First-principles data

Formula  Symmetry  experimental value  Theory  Remark  Energy of formation [eV per atom]
BaB2GeO6  R-3, no. 148  -  LDA  doubtful: it includes the strain energy of another functional's geometry  -2.69
ZrPb2S5Se  P3m1, no. 156  -  rVV10  -  -0.61
Pb4Se2STe  Cmmm, no. 65  -  rSCAN  doubtful: it includes the strain energy of another functional's geometry  -0.61
Ga5AlSb6  P3m1, no. 156  -  LDA  -  -0.12
Ag2ZnSiSe3S  Pmn21, no. 31  -  SCAN  doubtful: it includes the strain energy of another functional's geometry  -0.46
KCs2P  Fm-3m  -  PET-OMat-S+D3(BJ) (machine-learned potential)  -  -0.11
CdGa2Se4  P-42m, no. 111  -  HSE  -  -0.73
CsKP2O4  C2, no. 5  -  GGA-PBEsol  doubtful: two programs disagree under PBEsol  -1.75
Al5P3Se3  Pmm2, no. 25  -  SCAN+rVV10  -  -0.84
Zr3VC2N2  R-3m, no. 166  -  MS-B86bl  not the ground state; doubtful: it includes the strain energy of another functional's geometry  -1.05
MgCuInTe2S  Cm  -  GGA-PBEsol  -  -0.50
PtAu3  C2/m, no. 12  -  GGA-PBEsol  -  0.03
Cd4S3Se  P3m1, no. 156  -  r²SCAN  -  -0.81
Mg7Ga  Fm-3m, no. 225  -  r²SCAN-L  -  -0.01
Rb4H4TeS3  Cm  -  HSE  -  -0.63
Mg2Zn2Se3Te  C2, no. 5  -  r²SCAN  -  -1.05
PtGa2S4  C2/m, no. 12  -  BEEF-vdW  doubtful: a missing or small moment may come from starting with too little spin, or none  -0.47
Rb2ThCl4IBr  Cm, no. 8  -  r²SCAN+rVV10+SOC  -  -2.34
In2O3  C2/m, no. 12  In2O3 (bixbyite, Ia-3): formation enthalpy = -926 kJ/mol  SevenNet-0+D3(BJ) (machine-learned potential)  -  -1.62
HgIn4Sb4S  R3m, no. 160  -  GGA-PBEsol  -  -0.09
Pd9Al2In  Immm, no. 71  -  AM05  doubtful: it includes the strain energy of another functional's geometry  -0.56
Cs2Al2N2S  C2/m, no. 12  -  r²SCAN  -  -0.94
monoclinic NiP2  -  formation enthalpy = -40 kcal/mol (298 K)  r²SCAN  -  -0.42
CaLaSi2  Cmcm, no. 63  -  LDA  doubtful: it includes the strain energy of another functional's geometry  -0.67